DFT results

At the r²SCAN level, MnNiGe (P63/mmc) (remark: doubtful) shows an energy of formation of -0.3 eV/atom. At the LDA level, 6H-SiC (P63mc) (started as P63mc) shows an energy of formation of -0.3 eV/atom. When SiC (P63mc) is measured, the formation enthalpy is -65.2 kJ/mol (6H, 298 K).